| Formula | Symmetry | Case | Theory | Result |
|---|---|---|---|---|
| SrScRu2Ge2 | P4mm, #99 | - | r²SCAN | density of states N(E) averaged over approximately EF ± 0.2 eV 0.513 states/eV per atom; polarization-averaged intraband plasma energy 2.509 eV; in-plane Drude plasma frequency 2.609 eV; free-carrier plasma energy in the c direction 2.296 eV; direction-averaged ρλ 25.45 10⁻¹⁶ Ω m²; in-plane ρλ product 23.45 10⁻¹⁶ Ω m² |
| Ti2RuAl | Immm | - | MS2 | density of states N(E) averaged over approximately EF ± 0.2 eV 0.886 states/eV per atom; mean Fermi speed 2.872 10⁵ m/s |
| VCu | P4/mmm, #123 | in the VPt lattice | r²SCAN | density of states N(E) averaged over approximately EF ± 0.2 eV 1.244 states/eV per atom; mean Fermi speed 3.239 10⁵ m/s |
| Ta3Nb4 | I4/mmm, #139 | (110)-plane biaxial strain: +1.5%, cell clamped out of plane | HSEsol | density of states N(E) averaged over approximately EF ± 0.2 eV 1.153 states/eV per atom; strain energy Es 9.919 meV per atom; direction-averaged in-plane stress σip (positive for tension) 5.908 GPa |
| Sn6PbSi3 | R3m | on the lattice of Sn6GeSi3 | OFR2 | density of states N(E) averaged over approximately EF ± 0.2 eV 0.166 states/eV per atom |
| Zr3RuCd2 | P4/mmm, #123 | in the Ti3RuCd2 lattice | GGA-PBEsol | density of states N(E) averaged over approximately EF ± 0.2 eV 0.823 states/eV per atom |
| InBiO2 | P6_3/mmc, #194 | (11-20)-plane biaxial strain: -3.6%, cell clamped out of plane | GGA-PBEsol | density of states N(E) averaged over approximately EF ± 0.2 eV 0.142 states/eV per atom; strain energy Es 43.44 meV per atom; direction-averaged in-plane stress σip (positive for tension) -12.65 GPa |
| Ta3Rh5 | Cmmm, #65 | biaxially strained by -0.8% in the (001) plane | optB88-vdW | density of states N(E) averaged over approximately EF ± 0.2 eV 0.804 states/eV per atom |
| HfZrSi | P6_3/mmc, #194 | - | WC | density of states N(E) averaged over approximately EF ± 0.2 eV 0.403 states/eV per atom |
| Sc3ZnAl2 | P4/mmm | -3% biaxial strain in the (110) plane | GGA-PBEsol | density of states N(E) averaged over approximately EF ± 0.2 eV 0.565 states/eV per atom; strain energy Es 21.92 meV per atom; direction-averaged in-plane stress σip (positive for tension) -6.702 GPa |
| TaTiW | Imma, #74 | - | SCAN | density of states N(E) averaged over approximately EF ± 0.2 eV 0.949 states/eV per atom |
| YCu2Si2 | I4/mmm | - | GGA-PBEsol | density of states N(E) averaged over approximately EF ± 0.2 eV 0.232 states/eV per atom; GH 77.71 GPa; VRH Young's modulus 193.7 GPa; c11 222.1 GPa; c12 57.35 GPa; c13 92.73 GPa |